r²SCAN run on cubic Ta2Rh6B (Fm-3m) finished: Ta-site Vzz = 0.00 ×10²¹ V/m², Rh-site Vzz = -2.31 ×10²¹ V/m², ηQ(Rh) = 0.00, B-site Vzz = 0.00 ×10²¹ V/m²
r²SCAN run on MnAu6Zn2 (C2/m) finished: D(EF) with spin-orbit interaction = 0.27 per eV per atom
r²SCAN run on hexagonal ThNi2H2 (P6/mmm) finished: per-atom electron population of the occupied Th(6d) states = 3.0, occupied Th 6d band center relative to the Fermi level = -3.29 eV, per-atom electron population of the occupied Th(5f) states = 0.7, occupied Th 5f band center relative to the Fermi level = -2.08 eV, per-atom electron population of the occupied Ni(3d) states = 8.8, occupied Ni 3d band center relative to the Fermi level = -1.93 eV
r2SCAN+rVV10 run on alpha-ZrNCl finished: Zr-site Vzz = 8.16 ×10²¹ V/m², ηQ(Zr) = 0.38, magnitude of e²qQ/h at the Zr site = 34.7 MHz, position of the highest-frequency peak in the zirconium NQR spectrum = 10.1 MHz, N-site Vzz = 0.55 ×10²¹ V/m², ηQ(N) = 0.30
r2SCAN+U+rVV10 run on monoclinic MgFe2Cl8 (C2/m) finished: max. atomic-sphere spin moment ms = 3.85 μ_B
r2SCAN+rVV10 run on monoclinic AuTeI (P21/c) finished: elastic constant C11 = 19.3 GPa, elastic constant C12 = 11.4 GPa, elastic constant C13 = 19.3 GPa, elastic constant C22 = 32.4 GPa, elastic constant C23 = 23.6 GPa, elastic constant C33 = 45.9 GPa
r²SCAN run on orthorhombic La5IrAg2 (Pbam) finished: per-atom electron population of the occupied La(5d) states = 2.2, occupied La 5d band center relative to the Fermi level = -1.65 eV, per-atom electron population of the occupied La(4f) states = 0.1, occupied La 4f band center relative to the Fermi level = -1.80 eV, per-atom electron population of the occupied Ir(5d) states = 7.8, occupied Ir 5d band center relative to the Fermi level = -3.01 eV
r²SCAN run on tetragonal La2MgRh4Ge3 (P-4m2) finished: elastic constant C11 = 163 GPa, elastic constant C12 = 115 GPa, elastic constant C13 = 108 GPa, elastic constant C33 = 159 GPa, elastic constant C44 = 44.5 GPa, elastic constant C66 = 42.2 GPa
r²SCAN run on tetragonal Ni2RhCu (P4/mmm) finished: Ni-site Vzz = -0.96 ×10²¹ V/m², ηQ(Ni) = 0.00, magnitude of e²qQ/h at the Ni site = 3.77 MHz, position of the highest-frequency peak in the nickel NQR spectrum = 1.88 MHz, Rh-site Vzz = -1.42 ×10²¹ V/m², ηQ(Rh) = 0.00
r²SCAN run on CaPdAs2 (Cmcm) finished: wavelength at the reflectance minimum = 650 nm, dip reflectance = 39 %
r²SCAN run on Na4PdIn3O8 (C2/m) finished: electron mass parallel to the a-axis = 1.1 mₑ, electron effective mass along [010] = 1.1 mₑ, out-of-plane (⊥ ab) electron effective mass m* = 29 mₑ
r²SCAN run on orthorhombic Sr4MgAg3 (Pmm2) finished: unscreened intraband plasma energy = 3.76 eV, smallest eigenvalue of the unscreened plasma frequency tensor = 3.13 eV, position of the lowest plasmon resonance = 4.40 eV, width Δ(ħω) of the transparency band above the plasmon = 0.00 eV, −ε′/ε″ (633 nm) = 1.4, solar absorptance of an opaque sample = 29 %
r²SCAN run on rhombohedral Y2Fe3Co (R-3m) finished: Y 4d partial density of states at the Fermi level per eV per Y atom = 0.21, Fe 3d partial density of states at the Fermi level per eV per Fe atom = 0.25, Co 3d partial density of states at the Fermi level per eV per Co atom = 0.12
r2SCAN+U run on orthorhombic CaBiMn2O6 (Pmn21) finished: average partial charge on calcium by Bader partitioning = 1.61 e, average partial charge on bismuth by Bader partitioning = 1.99 e, average partial charge on manganese by Bader partitioning = 1.90 e, average partial charge on oxygen by Bader partitioning = -1.24 e
r²SCAN run on tetragonal BaSr2LaPd (P4/mmm) (remark: metallic, and in good metals electrons carry most of the heat) finished: bulk-to-shear modulus ratio = 1.96, P-wave velocity VP = 3.07 km s⁻¹, speed of sound (transverse waves) = 1.69 km s⁻¹, average acoustic velocity = 1.88 km s⁻¹, characteristic Debye temperature Θ = 158 K, κL,min = 0.29 W/(m K)
r²SCAN run on triclinic CuMg2(AsO4)2 (P-1) finished: electron mass parallel to the a-axis = 6.9 mₑ